Relaxed structures from a DFT study of Ag on Al's site in ScAl7N8 (Cm)

They can include metastable forms and reference structures, such as a clean host or a free molecule. Learned potentials proposed many of the starting structures, and made any amorphous part.

A periodic cell (AgAl27N32Sc4, charge +3, net moment 1 μB), relaxed in DD-RSH-CAM with forces of up to 0.17 eV/Å left:
64
Lattice="-5.0116 6.3218 5.4805 5.0116 6.3218 -5.4805 -5.0257 6.3218 -5.484" pbc="T T T"
Al 0.007 11.03 -8.033
Al -2.483 9.405 -7.267
N -0.625 9.436 -7.343
N -0.546 12.628 -7.251
Al -2.428 12.677 -7.263
N 2.072 9.443 -5.457
N -3.062 9.479 -5.463
N -2.975 12.646 -5.46
Al -4.996 15.727 -5.476
N -3.169 6.325 -5.438
Sc 4.726 6.376 -5.427
Sc -0.01 9.401 -5.399
Al -4.969 9.452 -5.437
Sc -5.038 12.655 -5.404
N -3.02 15.799 -5.449
Ag 0.486 6.322 -4.81
Al -2.436 11.061 -4.57
Al -2.437 14.207 -4.551
Al -2.567 7.862 -4.482
Al 2.645 7.971 -4.459
N -5.611 10.939 -4.535
N -0.577 11.153 -4.526
N -5.64 14.324 -4.475
N -5.54 8.064 -4.391
N -5.341 17.223 -4.402
N -0.754 7.927 -4.299
Al -4.87 10.794 -2.893
Al -0.009 10.985 -2.782
Al -4.92 14.382 -2.804
N 2.006 4.724 -2.71
N 1.936 7.892 -2.685
N -3.022 11.022 -2.728
N -3.041 14.201 -2.712
N -3.09 4.709 -2.647
Al -4.965 7.87 -2.645
N -3.1 7.885 -2.64
Al 0.005 7.907 -2.649
Al 0.208 4.743 -2.335
N -5.435 12.549 -2.088
N -0.41 12.654 -2.007
N -0.596 6.28 -1.886
N -5.609 9.449 -1.874
Al -2.376 12.607 -1.881
Al -2.443 3.149 -1.786
N -0.529 3.151 -1.832
Al -2.504 6.305 -1.801
Al -2.448 9.445 -1.782
Al -7.521 9.483 -1.826
N -0.551 9.485 -1.752
Al -8.197 12.619 -1.807
N -5.736 12.107 -1.037
Sc -5.081 9.681 0.015
N -2.472 12.581 0.034
Al -4.965 6.344 0.054
N -3.018 6.311 0.05
N -2.999 9.512 0.05
N -5.569 7.934 0.913
Al -2.477 4.707 0.953
Al -2.503 7.906 0.957
Al -2.281 10.957 0.995
Al -8.259 11.067 0.984
Al -4.988 7.956 2.666
N -3.114 4.692 2.75
N -3.098 7.902 2.755

A periodic cell (AgAl27N32Sc4, net moment 2 μB), relaxed in DD-RSH-CAM:
64
Lattice="-5.0116 6.3218 5.4805 5.0116 6.3218 -5.4805 -5.0257 6.3218 -5.484" pbc="T T T"
Al 0.012 11.048 -8.191
N -0.641 9.473 -7.418
Al -2.521 9.466 -7.322
Al -2.446 12.643 -7.288
N -0.54 12.642 -7.29
N 2.236 6.319 -5.467
Al -4.989 9.452 -5.466
N -3.042 9.471 -5.468
Sc -0.012 9.453 -5.487
N 2.047 9.456 -5.476
N -2.97 12.641 -5.472
Al -4.988 15.831 -5.465
N -3.04 15.814 -5.467
Sc -5.04 12.642 -5.417
N -5.62 10.914 -4.551
Al -2.464 11.067 -4.552
Al -2.464 14.216 -4.554
N -5.62 14.37 -4.551
Al -2.525 7.886 -4.505
Al 2.591 7.94 -4.504
N -5.569 7.97 -4.482
N -0.584 11.139 -4.521
N -5.569 17.314 -4.483
N -0.672 7.939 -4.318
Al -4.997 11.016 -2.805
Al 0.02 11.072 -2.758
Al -4.999 14.268 -2.805
N -3.102 4.731 -2.688
N 1.949 4.754 -2.706
Al -5 7.914 -2.71
N -3.103 7.909 -2.688
N 1.947 7.888 -2.708
N -3.078 11.04 -2.745
N -3.08 14.245 -2.747
Al 0.045 4.755 -2.64
Al 0.044 7.885 -2.64
N -5.621 12.642 -2.195
N -0.615 12.642 -1.965
N -0.613 6.32 -1.866
N -5.651 9.49 -1.937
Al -7.465 12.643 -1.896
Al -2.497 12.643 -1.898
N -0.531 3.133 -1.805
Al -2.442 3.151 -1.819
Al -2.506 6.32 -1.816
Al -7.531 9.494 -1.841
Al -2.441 9.488 -1.821
N -0.529 9.508 -1.805
Ag -5.043 12.641 -0.097
Al -4.983 6.32 0.031
N -3.031 6.32 0.031
Sc -5.022 9.509 -0.006
N -2.963 9.507 0.003
N -7.946 12.642 -0.022
Al -2.468 4.709 0.937
Al -2.469 7.932 0.936
N -5.595 7.824 0.959
Al -2.421 11.021 0.977
Al -7.537 11.078 0.976
N -5.684 11.023 1.163
N -3.097 4.735 2.74
Al -4.993 7.891 2.723
N -3.099 7.904 2.738
Sc -5.003 6.321 5.454

A periodic cell (AgAl27N32Sc4, charge -2), relaxed in DD-RSH-CAM with forces of up to 0.14 eV/Å left:
64
Lattice="-5.0116 6.3218 5.4805 5.0116 6.3218 -5.4805 -5.0257 6.3218 -5.484" pbc="T T T"
Al 0.014 11.032 -8.176
N -0.654 9.463 -7.414
Al -2.528 9.475 -7.328
Al -2.464 12.643 -7.303
N -0.555 12.641 -7.295
Al -2.53 15.809 -7.328
N 2.462 6.32 -5.474
Sc -0.012 9.42 -5.471
Al -4.979 9.463 -5.455
N -3.058 9.489 -5.483
N 2.071 9.456 -5.473
N -2.96 12.642 -5.473
Al -4.981 15.821 -5.457
N -3.059 15.795 -5.483
Sc -5.03 12.643 -5.436
Al -2.453 11.059 -4.551
Al -2.453 14.226 -4.552
Al -2.524 7.877 -4.518
Al 2.615 7.917 -4.522
N -5.61 10.934 -4.547
N -0.577 11.144 -4.538
N -5.611 14.351 -4.547
N -5.539 8.019 -4.447
N -5.539 17.265 -4.448
N -0.729 8.02 -4.328
Al -5.017 11.042 -2.777
Al 0.024 11.065 -2.772
Al -5.016 14.241 -2.779
N -3.115 4.729 -2.667
Al 0.006 4.744 -2.702
N 1.932 4.756 -2.719
Al -4.999 7.931 -2.694
N -3.116 7.911 -2.668
Al 0.005 7.897 -2.701
N 1.931 7.884 -2.721
N -3.082 11.044 -2.742
N -3.081 14.239 -2.741
N -5.67 12.642 -2.18
N -0.579 12.642 -2.027
N -0.616 6.32 -1.877
N -5.667 9.499 -1.933
Al -7.488 12.642 -1.853
Al -2.46 12.642 -1.866
N -0.525 3.124 -1.785
Al -2.432 3.153 -1.82
Al -2.505 6.32 -1.824
Al -2.434 9.487 -1.819
N -0.528 9.518 -1.786
Ag -4.875 12.639 -0.054
Al -4.983 6.321 0.022
N -3.027 6.321 0.033
Sc -5.025 9.543 0.009
N -2.942 9.507 0.008
N -8.056 12.642 -0.015
Sc -0.158 12.642 -0.019
Al -2.458 4.706 0.942
N -5.59 7.818 0.943
Al -2.459 7.935 0.943
Al -2.397 11.045 0.959
Al -7.536 11.084 0.962
N -5.741 10.941 1.154
N -3.102 4.726 2.733
Al -4.988 7.897 2.708
N -3.103 7.915 2.734

A periodic cell (AgAl27N32Sc4, charge -4), relaxed in DD-RSH-CAM with forces of up to 0.16 eV/Å left:
64
Lattice="-5.0116 6.3218 5.4805 5.0116 6.3218 -5.4805 -5.0257 6.3218 -5.484" pbc="T T T"
Al 0.016 11.042 -8.162
N -0.678 9.488 -7.417
Al -2.54 9.474 -7.323
Al -2.491 12.643 -7.261
N -0.572 12.643 -7.276
Al -2.54 15.812 -7.322
Sc -0.012 9.328 -5.482
Al -4.948 9.4 -5.477
N -3.037 9.459 -5.489
N -3.038 15.827 -5.489
Al -4.949 15.885 -5.477
N 2.572 6.321 -5.402
N 2.066 9.455 -5.445
N -3.015 12.642 -5.445
Sc -5.134 12.644 -5.215
N -5.577 10.785 -4.571
Al -2.468 11.052 -4.561
N -0.588 11.117 -4.577
Al -2.468 14.233 -4.562
N -5.577 14.502 -4.57
Al -2.519 7.862 -4.514
Al 2.634 7.917 -4.497
N -5.508 7.988 -4.431
N -5.509 17.297 -4.431
N -0.734 7.983 -4.254
N -5.991 12.643 -2.965
N -3.072 11.01 -2.768
Al -0.037 11.07 -2.794
N -3.07 14.276 -2.768
N 1.927 4.762 -2.693
Al -4.996 7.922 -2.682
N 1.927 7.88 -2.693
Al -5.028 11.071 -2.737
Al -5.026 14.214 -2.737
N -3.111 4.747 -2.646
Al 0 4.757 -2.631
N -3.112 7.895 -2.646
Al -0.001 7.885 -2.63
N -0.658 12.644 -2.054
N -5.69 9.476 -1.936
Al -7.522 12.642 -1.943
N -0.546 3.103 -1.783
Al -2.445 3.151 -1.796
Al -2.49 6.321 -1.777
N -0.608 6.32 -1.773
Al -2.446 9.491 -1.795
N -0.546 9.539 -1.783
Al -2.621 12.642 -1.793
Ag -4.994 12.643 -0.209
N -8.041 12.643 -0.055
Al -4.982 6.321 0.033
N -2.946 9.509 0.036
Sc -5.024 9.635 -0.001
Sc -0.195 12.642 -0.042
N -3.029 6.321 0.054
N -5.6 7.846 0.904
Al -2.402 4.723 1.005
Al -2.402 7.919 1.005
Al -2.378 11.047 0.983
Al -7.531 11.103 0.966
N -5.746 10.981 1.225
N -3.176 4.688 2.744
Al -5.048 7.895 2.685
N -3.175 7.954 2.745

A periodic cell (AgAl27N32Sc4, charge -1, net moment 1 μB), relaxed in DD-RSH-CAM with forces of up to 0.14 eV/Å left:
64
Lattice="-5.0116 6.3218 5.4805 5.0116 6.3218 -5.4805 -5.0257 6.3218 -5.484" pbc="T T T"
Al 0.02 11.034 -8.182
N -0.64 9.463 -7.409
Al -2.52 9.473 -7.333
Al -2.453 12.64 -7.307
N -0.548 12.641 -7.3
Sc -0.016 9.423 -5.48
N 2.053 9.45 -5.475
Al -4.974 9.466 -5.463
N -3.04 9.483 -5.482
N -2.96 12.64 -5.481
Al -4.974 15.815 -5.464
N -3.041 15.797 -5.481
Sc -5.03 12.64 -5.431
Al -2.458 11.065 -4.554
Al -2.459 14.215 -4.554
Al -2.566 7.864 -4.521
Al 2.624 7.916 -4.525
N -5.535 8.019 -4.458
N -5.614 10.93 -4.549
N -0.578 11.127 -4.538
N -5.614 14.35 -4.55
N -5.535 17.261 -4.458
N -0.727 7.922 -4.331
Al -5.009 11.036 -2.788
Al 0.033 11.068 -2.772
Al -5.01 14.243 -2.789
N -3.105 4.726 -2.675
Al 0.022 4.756 -2.668
N 1.936 4.754 -2.726
Al -4.991 7.925 -2.701
N -3.105 7.91 -2.674
Al 0.022 7.881 -2.669
N 1.937 7.883 -2.726
N -3.08 11.045 -2.746
N -3.081 14.236 -2.746
N -5.651 12.64 -2.152
N -0.581 12.64 -2.029
N -0.62 6.318 -1.869
Al -7.532 9.485 -1.852
N -5.653 9.495 -1.928
Al -7.488 12.64 -1.866
Al -2.458 12.641 -1.877
Al -2.441 3.145 -1.82
N -0.528 3.129 -1.806
Al -2.511 6.317 -1.817
Al -2.443 9.491 -1.82
N -0.53 9.507 -1.807
Al -4.986 6.317 0.021
N -3.034 6.319 0.032
Sc -5.029 9.535 0.001
N -2.958 9.508 0.005
N -8.054 12.64 -0.028
Ag -4.908 12.64 -0.023
N -2.577 12.64 -0.001
Sc -0.154 12.64 -0.026
Al -2.463 4.705 0.937
N -5.59 7.829 0.943
Al -2.463 7.931 0.937
Al -2.387 11.042 0.956
Al -7.577 11.095 0.959
N -5.738 11.036 1.15
N -3.094 4.723 2.731
Al -4.979 7.89 2.708
N -3.095 7.914 2.731

A periodic cell (AgAl27N32Sc4, charge -3, net moment 1 μB), relaxed in DD-RSH-CAM:
64
Lattice="-5.0116 6.3218 5.4805 5.0116 6.3218 -5.4805 -5.0257 6.3218 -5.484" pbc="T T T"
Al 0.004 11.035 -8.169
N -0.681 9.477 -7.417
Al -2.549 9.475 -7.327
Al -2.478 12.643 -7.298
N -0.569 12.643 -7.293
Al -2.548 15.811 -7.327
Sc -0.01 9.358 -5.486
Al -4.986 9.457 -5.459
N -3.072 9.487 -5.491
N 2.073 9.464 -5.462
N -2.98 12.643 -5.473
Al -4.986 15.829 -5.459
N -3.072 15.799 -5.491
N 2.571 6.321 -5.435
Sc -5.055 12.643 -5.384
Al -2.455 11.053 -4.564
N -0.58 11.126 -4.565
Al -2.455 14.233 -4.564
Al -2.555 7.879 -4.517
Al 2.619 7.919 -4.517
N -5.61 10.904 -4.546
N -5.61 14.381 -4.546
N -5.528 8.025 -4.439
N -5.529 17.261 -4.439
N -0.769 8.018 -4.289
Al -5.02 11.044 -2.756
N -3.075 11.029 -2.762
Al -0.011 11.065 -2.788
Al -5.02 14.242 -2.756
N -3.075 14.257 -2.761
N -3.127 4.739 -2.651
Al -0.004 4.746 -2.681
N 1.922 4.758 -2.716
Al -5.007 7.928 -2.688
N -3.126 7.903 -2.651
Al -0.004 7.896 -2.682
N 1.922 7.884 -2.716
N -5.786 12.643 -2.35
N -0.615 12.643 -2.046
N -5.692 9.487 -1.936
Al -7.544 12.643 -1.883
N -0.543 3.12 -1.783
Al -2.446 3.153 -1.813
Al -2.51 6.321 -1.804
N -0.62 6.321 -1.848
Al -2.445 9.489 -1.813
N -0.542 9.522 -1.783
Al -2.529 12.643 -1.829
Ag -4.941 12.642 -0.077
Al -4.992 6.321 0.025
N -3.033 6.321 0.044
N -2.938 9.499 0.018
Sc -5.021 9.607 -0.006
N -8.064 12.643 -0.024
Sc -0.191 12.643 -0.026
N -5.592 7.838 0.916
Al -2.457 4.709 0.959
Al -2.457 7.932 0.959
Al -2.393 11.045 0.963
Al -7.567 11.084 0.963
N -5.781 10.945 1.192
N -3.144 4.709 2.731
Al -5.023 7.899 2.693
N -3.144 7.933 2.731

A periodic cell (AgAl27N32Sc4), relaxed in DD-RSH-CAM with forces of up to 0.17 eV/Å left:
64
Lattice="-5.0116 6.3218 5.4805 5.0116 6.3218 -5.4805 -5.0257 6.3218 -5.484" pbc="T T T"
Al -0.03 11.061 -8.21
N -0.661 9.48 -7.435
Al -2.537 9.472 -7.327
Al -2.467 12.642 -7.284
N -0.559 12.642 -7.282
Al -2.539 15.813 -7.326
Al -5.02 9.432 -5.458
N -3.067 9.467 -5.469
Sc -0.009 9.497 -5.489
N 2.053 9.463 -5.481
N -2.997 12.643 -5.469
N -3.073 15.819 -5.469
Al -5.025 15.853 -5.458
Sc -5.067 12.644 -5.428
N -5.618 7.905 -4.517
Al 2.513 7.906 -4.528
Al -2.443 7.965 -4.468
N -5.627 10.908 -4.546
Al -2.477 11.074 -4.549
N -0.6 11.169 -4.506
Al -2.48 14.212 -4.549
N -5.629 14.377 -4.546
N -5.621 17.382 -4.518
N -0.638 8.07 -4.299
Al -4.99 10.991 -2.808
Al -4.991 14.291 -2.808
N -3.134 4.732 -2.701
N 1.934 4.758 -2.703
Al -5.04 7.902 -2.728
N -3.133 7.909 -2.702
N 1.936 7.884 -2.704
N -3.084 11.034 -2.739
Al -0.018 11.076 -2.742
N -3.085 14.251 -2.738
Al 0.031 4.737 -2.649
Al 0.033 7.904 -2.644
N -5.587 12.641 -2.217
N -5.674 9.483 -1.956
Al -7.432 12.643 -1.961
N -0.631 6.32 -1.885
Al -2.548 12.643 -1.863
N -0.645 12.643 -1.882
N -0.537 3.126 -1.782
Al -2.442 3.158 -1.82
Al -2.522 6.321 -1.831
Al -2.445 9.484 -1.817
N -0.539 9.516 -1.783
Ag -5.245 12.646 -0.061
Al -4.987 6.323 0.034
N -3.029 6.32 0.029
Sc -5.025 9.467 -0.011
N -2.964 9.501 0.001
Sc -9.869 12.643 -0.027
N -7.681 12.644 -0.023
N -3.09 12.645 -0.008
Al -2.475 4.703 0.938
Al -2.477 7.94 0.937
N -5.615 7.796 0.975
Al -7.455 10.998 1.013
Al -2.502 11.058 0.952
N -5.652 10.892 1.177
N -3.121 4.748 2.747
Al -5.031 7.888 2.738
N -3.121 7.894 2.747

A periodic cell (AgAl27N32Sc4, charge +2), relaxed in DD-RSH-CAM:
64
Lattice="-5.0116 6.3218 5.4805 5.0116 6.3218 -5.4805 -5.0257 6.3218 -5.484" pbc="T T T"
Al -0.023 11.069 -8.204
N -0.642 9.483 -7.416
Al -2.527 9.467 -7.324
Al -2.444 12.643 -7.275
N -0.548 12.643 -7.284
Al -5.018 9.441 -5.466
N -3.047 9.455 -5.46
Sc -0.019 9.471 -5.492
N 2.028 9.459 -5.483
N -2.989 12.643 -5.469
Al -5.018 15.844 -5.466
N -3.047 15.831 -5.461
Sc -5.058 12.643 -5.395
Al -2.474 11.077 -4.557
Al -2.474 14.21 -4.556
N -5.614 7.914 -4.524
Al -2.525 7.928 -4.465
Al 2.528 7.923 -4.523
N -5.636 10.905 -4.535
N -0.593 11.137 -4.514
N -5.636 14.381 -4.535
N -5.614 17.372 -4.524
N -0.646 7.862 -4.29
Al -4.967 10.971 -2.816
N -3.078 11.032 -2.751
Al -0.007 11.074 -2.75
Al -4.967 14.315 -2.816
N -3.078 14.253 -2.751
N -3.127 4.738 -2.699
N 1.952 4.757 -2.703
Al -5.034 7.895 -2.724
N -3.127 7.904 -2.699
N 1.952 7.885 -2.703
Al 0.073 4.78 -2.584
Al 0.073 7.861 -2.584
N -5.578 12.643 -2.172
Al -7.464 12.643 -1.973
N -5.653 9.481 -1.935
Al -2.549 12.643 -1.897
N -0.653 12.643 -1.908
Al -2.46 3.159 -1.823
N -0.545 3.155 -1.826
Al -2.525 6.321 -1.81
N -0.628 6.321 -1.842
Al -7.537 9.497 -1.843
Al -2.459 9.483 -1.823
N -0.544 9.487 -1.826
Sc -9.902 12.643 -0.051
Ag -5.291 12.643 -0.107
Al -4.988 6.321 0.033
N -3.039 6.321 0.033
Sc -5.03 9.493 -0.011
N -2.983 9.505 -0.003
N -7.719 12.643 -0.038
N -3.084 12.643 -0.025
Al -2.489 4.706 0.93
Al -2.489 7.935 0.93
N -5.605 7.827 0.967
Al -7.537 11.035 1.016
Al -2.484 11.041 0.957
N -5.658 11.102 1.19
N -3.111 4.743 2.745
Al -5.019 7.89 2.73
N -3.111 7.898 2.744

A periodic cell (AgAl27N32Sc4, charge +2, net moment 2 μB), relaxed in DD-RSH-CAM with forces of up to 0.14 eV/Å left:
64
Lattice="-5.0116 6.3218 5.4805 5.0116 6.3218 -5.4805 -5.0257 6.3218 -5.484" pbc="T T T"
Al -0.023 11.068 -8.203
N -0.658 9.484 -7.426
Al -2.542 9.468 -7.321
Al -2.458 12.643 -7.284
N -0.556 12.643 -7.282
Al -2.543 15.818 -7.321
N -2.717 6.321 -5.481
N 2.071 6.321 -5.473
Al -5.025 9.456 -5.468
N -3.079 9.477 -5.47
Sc 0.01 9.522 -5.516
N 2.056 9.463 -5.48
N -2.994 12.642 -5.474
Al -5.024 15.829 -5.469
N -3.079 15.808 -5.47
Al -2.484 11.077 -4.557
Al -2.484 14.208 -4.557
N -5.593 7.931 -4.515
Al 2.561 7.945 -4.504
Al -2.534 7.966 -4.472
N -5.636 10.938 -4.532
N -0.606 11.15 -4.507
N -5.636 14.348 -4.532
N -5.593 17.354 -4.515
N -0.681 8.033 -4.301
Al -4.97 10.949 -2.819
Al -4.97 14.336 -2.819
N -3.135 4.728 -2.694
N 1.94 4.754 -2.709
Al -5.034 7.896 -2.723
N -3.135 7.913 -2.694
N 1.94 7.888 -2.709
N -3.086 11.038 -2.738
Al -0.01 11.072 -2.748
N -3.086 14.249 -2.738
Al 0.057 4.749 -2.614
Al 0.057 7.893 -2.614
N -5.623 12.643 -2.212
N -0.638 6.321 -1.915
N -5.671 9.479 -1.945
Al -7.504 12.643 -1.933
Al -2.516 12.643 -1.903
N -0.634 12.643 -1.901
N -0.542 3.141 -1.81
Al -2.444 3.16 -1.821
Al -2.537 6.321 -1.826
Al -2.445 9.482 -1.821
N -0.543 9.501 -1.81
Al -4.993 6.321 0.039
N -3.038 6.321 0.031
Sc -0.03 6.321 0.033
Sc -5.002 9.442 -0.036
N -2.956 9.501 0.001
Sc -9.911 12.643 -0.03
Ag -5.189 12.643 -0.031
Al -2.488 4.714 0.938
Al -2.488 7.928 0.939
N -5.618 7.813 0.973
Al -7.545 10.998 1.009
Al -2.45 11.018 0.977
N -5.692 10.931 1.179
N -3.12 4.749 2.749
Al -5.022 7.892 2.732
N -3.12 7.893 2.749

A periodic cell (AgAl27N32Sc4, charge +1, net moment 3 μB), relaxed in HSE06:
64
Lattice="-5.0116 6.3218 5.4805 5.0116 6.3218 -5.4805 -5.0257 6.3218 -5.484" pbc="T T T"
Al -0.001 11.055 -8.193
N -0.655 9.482 -7.408
Al -2.54 9.474 -7.321
Al -2.462 12.642 -7.297
N -0.554 12.643 -7.294
Al -2.54 15.811 -7.322
N 2.198 6.321 -5.468
Al -5.006 9.476 -5.465
N -3.066 9.484 -5.471
Sc -0.011 9.488 -5.489
N 2.048 9.467 -5.478
Sc -5.045 12.643 -5.455
N -2.982 12.643 -5.478
Al -5.006 15.81 -5.466
N -3.066 15.802 -5.472
Al -2.482 11.073 -4.553
Al -2.482 14.213 -4.553
Al -2.564 7.898 -4.518
Al 2.583 7.949 -4.508
N -5.579 7.986 -4.487
N -5.635 10.953 -4.521
N -0.601 11.146 -4.513
N -5.635 14.333 -4.521
N -5.578 17.299 -4.487
N -0.692 7.938 -4.364
Al -4.99 10.979 -2.79
Al 0.006 11.069 -2.753
Al -4.99 14.306 -2.79
N -3.113 4.728 -2.697
Al 0.034 4.757 -2.657
N 1.931 4.754 -2.72
Al -5.012 7.909 -2.712
N -3.113 7.914 -2.698
Al 0.034 7.885 -2.657
N 1.931 7.887 -2.72
N -3.092 11.045 -2.733
N -3.092 14.24 -2.733
N -5.642 12.643 -2.106
N -0.617 12.643 -1.953
N -0.633 6.321 -1.898
N -5.667 9.482 -1.928
Al -7.546 12.643 -1.866
Al -2.491 12.643 -1.894
N -0.542 3.145 -1.812
Al -2.451 3.16 -1.822
Al -2.527 6.321 -1.826
Al -2.452 9.482 -1.822
N -0.542 9.497 -1.812
Al -4.997 6.321 0.028
N -3.045 6.32 0.026
Sc -5.022 9.476 -0.009
N -2.964 9.497 0.003
N -7.964 12.642 -0.014
Ag -4.994 12.643 -0.027
Sc -0.014 12.643 -0.013
Al -2.489 4.721 0.94
Al -2.489 7.921 0.94
N -5.613 7.818 0.968
Al -2.429 11.015 0.972
Al -7.575 11.065 0.963
N -5.703 11.025 1.116
N -3.107 4.742 2.746
Al -5.006 7.895 2.728
N -3.108 7.901 2.745

A periodic cell (AgAl27N32Sc4, charge +4), relaxed in r2SCAN with forces of up to 1.25 eV/Å left:
64
Lattice="-5.0116 6.3218 5.4805 5.0116 6.3218 -5.4805 -5.0257 6.3218 -5.484" pbc="T T T"
Al 0.018 11.039 -8.027
Al -2.483 9.409 -7.262
N -0.619 9.44 -7.339
Al -2.431 12.667 -7.257
N -0.549 12.621 -7.241
Al -4.969 9.466 -5.455
N -3.056 9.476 -5.45
N -2.967 12.643 -5.453
Al -4.987 15.731 -5.506
N -3.021 15.79 -5.452
N -3.142 6.315 -5.449
Sc 4.739 6.377 -5.405
Sc -0.006 9.395 -5.397
N 2.079 9.446 -5.449
Sc -5.034 12.644 -5.406
Ag 0.476 6.3 -4.923
Al -2.437 11.064 -4.572
Al -2.431 14.204 -4.56
Al -2.59 7.855 -4.485
N -5.621 10.945 -4.49
N -0.58 11.145 -4.524
N -5.64 14.334 -4.504
Al 2.651 7.982 -4.447
N -5.524 8.084 -4.367
N -5.334 17.215 -4.4
N -0.755 7.828 -4.337
Al -4.81 10.638 -2.924
Al -4.878 14.458 -2.868
Al -0.007 10.968 -2.787
N 2.019 4.722 -2.705
Al 0.011 7.882 -2.655
N 1.934 7.881 -2.691
N -3.028 11.038 -2.709
N -3.028 14.204 -2.709
N -3.082 4.709 -2.645
Al -4.961 7.848 -2.61
N -3.094 7.891 -2.642
Al 0.2 4.756 -2.394
N -0.387 12.649 -2
N -5.628 12.786 -2.025
N -0.602 6.281 -1.891
Al -2.359 12.615 -1.88
Al -2.436 3.159 -1.778
N -0.526 3.161 -1.831
Al -2.499 6.303 -1.794
N -5.616 9.439 -1.827
Al -2.449 9.438 -1.763
Al -7.524 9.476 -1.817
N -0.558 9.47 -1.783
Al -8.256 12.613 -1.824
N -5.779 12.147 -1.089
N -2.48 12.579 0.041
Al -4.953 6.341 0.057
N -3.012 6.308 0.055
N -2.993 9.508 0.057
Sc -5.076 9.697 0.076
N -5.564 7.922 0.92
Al -2.486 4.715 0.969
Al -2.501 7.901 0.96
Al -2.27 10.944 1.011
Al -8.244 11.055 0.986
Al -4.985 7.968 2.67
N -3.117 4.681 2.758
N -3.093 7.906 2.76

A periodic cell (AgAl27N32Sc4, charge +1, net moment 1 μB), relaxed in DD-RSH-CAM with forces of up to 0.11 eV/Å left:
64
Lattice="-5.0116 6.3218 5.4805 5.0116 6.3218 -5.4805 -5.0257 6.3218 -5.484" pbc="T T T"
Al -0.003 11.056 -8.19
N -0.656 9.476 -7.409
Al -2.541 9.473 -7.318
Al -2.459 12.643 -7.294
N -0.555 12.643 -7.29
Al -2.539 15.812 -7.317
N 2.19 6.321 -5.469
Al -5.006 9.465 -5.466
N -3.067 9.482 -5.466
Sc -0.004 9.487 -5.491
N 2.049 9.464 -5.472
Sc -5.054 12.643 -5.451
N -2.989 12.643 -5.478
Al -5.006 15.821 -5.465
N -3.067 15.803 -5.465
Al -2.48 11.077 -4.554
Al -2.48 14.209 -4.555
Al -2.553 7.904 -4.508
Al 2.581 7.939 -4.507
N -5.579 7.979 -4.484
N -5.635 10.941 -4.531
N -0.603 11.144 -4.511
N -5.635 14.344 -4.531
N -5.579 17.307 -4.483
N -0.692 7.964 -4.339
Al -4.982 10.961 -2.812
Al 0 11.071 -2.752
Al -4.981 14.325 -2.812
N -3.119 4.729 -2.692
N 1.933 4.754 -2.714
Al -5.015 7.907 -2.71
N -3.119 7.913 -2.692
N 1.933 7.889 -2.714
N -3.091 11.039 -2.732
N -3.09 14.246 -2.732
Al 0.037 4.753 -2.648
Al 0.037 7.888 -2.648
N -5.664 12.643 -2.215
N -0.631 6.321 -1.897
N -5.667 9.488 -1.929
Al -7.555 12.642 -1.891
Al -2.493 12.643 -1.893
N -0.619 12.643 -1.945
N -0.543 3.14 -1.806
Al -2.448 3.163 -1.814
Al -2.525 6.321 -1.824
Al -2.446 9.479 -1.815
N -0.542 9.501 -1.806
Al -5.002 6.321 0.033
N -3.047 6.322 0.027
Sc -5.016 9.477 -0.01
N -2.963 9.499 0.007
N -7.93 12.644 -0.025
Ag -5.015 12.643 -0.02
Al -2.485 4.72 0.938
Al -2.485 7.923 0.939
N -5.614 7.82 0.969
Al -2.431 11.023 0.973
Al -7.565 11.061 0.972
N -5.705 10.999 1.142
N -3.115 4.735 2.741
Al -5.011 7.893 2.728
N -3.115 7.906 2.741
Sc -5.008 6.321 5.469

A periodic cell (AgAl27N32Sc4, charge +1, net moment 3 μB), relaxed in DD-RSH-CAM:
64
Lattice="-5.0116 6.3218 5.4805 5.0116 6.3218 -5.4805 -5.0257 6.3218 -5.484" pbc="T T T"
Al -0.003 11.054 -8.194
N -0.657 9.479 -7.414
Al -2.54 9.475 -7.321
Al -2.46 12.643 -7.297
N -0.554 12.643 -7.293
Al -2.539 15.811 -7.32
N 2.22 6.321 -5.472
Al -5.009 9.474 -5.464
N -3.067 9.485 -5.47
Sc -0.006 9.495 -5.498
N 2.051 9.468 -5.474
Sc -5.048 12.643 -5.452
N -2.985 12.642 -5.48
Al -5.009 15.813 -5.464
N -3.067 15.8 -5.469
Al -2.48 11.077 -4.554
Al -2.48 14.208 -4.554
Al -2.571 7.902 -4.515
Al 2.587 7.947 -4.508
N -5.578 7.986 -4.486
N -5.633 10.949 -4.523
N -0.602 11.145 -4.512
N -5.633 14.337 -4.523
N -5.578 17.3 -4.486
N -0.708 7.983 -4.341
Al -4.986 10.975 -2.797
Al 0.007 11.071 -2.755
Al -4.986 14.311 -2.797
N -3.118 4.728 -2.696
N 1.93 4.754 -2.719
Al -5.015 7.909 -2.714
N -3.118 7.914 -2.695
N 1.931 7.889 -2.719
N -3.091 11.044 -2.734
N -3.091 14.242 -2.734
Al 0.035 4.753 -2.648
Al 0.035 7.889 -2.648
N -5.655 12.643 -2.142
N -0.612 12.643 -1.955
N -0.631 6.321 -1.902
N -5.667 9.484 -1.934
Al -7.552 12.642 -1.871
Al -2.483 12.643 -1.899
N -0.543 3.141 -1.81
Al -2.45 3.16 -1.818
Al -2.525 6.321 -1.827
Al -2.449 9.482 -1.819
N -0.542 9.5 -1.811
Al -5.001 6.321 0.032
N -3.048 6.322 0.024
Sc -5.018 9.469 -0.017
N -2.961 9.496 0.006
N -7.957 12.643 -0.012
Ag -4.991 12.643 -0.02
Sc -0.013 12.642 -0.014
Al -2.484 4.724 0.939
Al -2.484 7.919 0.94
N -5.614 7.818 0.968
Al -2.425 11.016 0.973
Al -7.583 11.063 0.965
N -5.72 10.981 1.14
N -3.108 4.738 2.743
Al -5.005 7.893 2.726
N -3.108 7.902 2.744
